Calculated properties

* Sb$_2$Te$_3$, primary knock-on antimony atom, tetradymite structure, bonded to 6 Te, 140-atom cell at 0 K, at r2SCAN+rVV10's lattice, kicked about 3° off [11-20], 43° from pointing at a bonded neighbour, on a line that passes 0.2 Å from the Sb atom 4.3 Å ahead, one trajectory after a recoil of 7.57 eV: r²SCAN molecular dynamics potential energy over the perfect crystal's (at 8.04 fs) 0.18 eV, potential energy over the perfect crystal's (at 11.33 fs) 0.35 eV, potential energy over the perfect crystal's (at 18.04 fs) 0.92 eV, potential energy over the perfect crystal's (at 25.1 fs) 1.76 eV, potential energy over the perfect crystal's (at 36.98 fs) 3.17 eV, potential energy over the perfect crystal's (at 52.15 fs) 3.79 eV
* InGaAs$_2$, primary knock-on indium atom, CuAu-ordered zinc blende structure, bonded to 4 As, 144-atom cell at 0 K, kicked about 3° off [-1-1-1], 67° from pointing at a bonded neighbour, on a line that passes 2.1 Å from the As atom 4.3 Å ahead, one trajectory after a recoil of 9.09 eV: RPBE on r²SCAN geometries (remark: not checked against measurements; may be off, as a trajectory didn't conserve energy well) potential energy over the perfect crystal's (at the trajectory's highest frame) 6.19 eV
* GaP (F-43m, #216), primary knock-on phosphorus atom, bonded to 4 Ga, 144-atom cell at 0 K, kicked about 3° off [110], 33° from pointing at a bonded neighbour, on a line that passes 0.2 Å from the P atom 3.9 Å ahead, one trajectory after a recoil of 15.7 eV: r²SCAN (remark: not checked against measurements) potential energy over the perfect crystal's (at the trajectory's highest frame) 13.25 eV
* InGaZnO$_4$, primary knock-on oxygen atom, layered, Ga/Zn-ordered structure, axes b < a < c, bonded to 1 Ga and 3 In, 182-atom cell at 0 K, kicked about 3° off [001], 56° from pointing at a bonded neighbour, on a line that passes 1.7 Å from the O atom 4.5 Å ahead, one trajectory after a recoil of 15.7 eV: PBEsol on r²SCAN geometries (remark: not checked against measurements; may be off, as a trajectory didn't conserve energy well) potential energy over the perfect crystal's (at the trajectory's highest frame) 10.82 eV
* WSe$_2$, primary knock-on selenium atom, 2H polytype, bonded to 3 W, 150-atom cell at 0 K, at r2SCAN+rVV10's lattice, kicked about 3° off [0001], 47° from pointing at a bonded neighbour, on a line that passes 0.2 Å from the Se atom 3.3 Å ahead, one trajectory after a recoil of 42.8 eV: r²SCAN (remark: not checked against measurements) potential energy over the perfect crystal's (at the trajectory's highest frame) 32.88 eV
* GaSb (F-43m, #216), primary knock-on antimony atom, bonded to 4 Ga, 144-atom cell at 0 K, kicked along [0.75 0.4 1], 54° from pointing at a bonded neighbour, on a line that passes 1.4 Å from the Sb atom 4.1 Å ahead, one trajectory after a recoil of 13.1 eV: r²SCAN molecular dynamics potential energy over the perfect crystal's (at 7.68 fs) 0.47 eV, potential energy over the perfect crystal's (at 10.19 fs) 0.77 eV, potential energy over the perfect crystal's (at 15.32 fs) 1.48 eV, potential energy over the perfect crystal's (at 23.34 fs) 2.46 eV, potential energy over the perfect crystal's (at 34.66 fs) 3.26 eV, potential energy over the perfect crystal's (at 53.19 fs) 5.47 eV
* AlAs (F-43m, #216), primary knock-on arsenic atom, bonded to 4 Al, 144-atom cell at 0 K, kicked about 3° off [111], 68° from pointing at a bonded neighbour, on a line that passes 2.1 Å from the Al atom 4.2 Å ahead, one trajectory after a recoil of 14.3 eV: r²SCAN molecular dynamics potential energy over the perfect crystal's (at 675.8 fs) 8.39 eV, potential energy over the perfect crystal's (at 1011.81 fs) 7.32 eV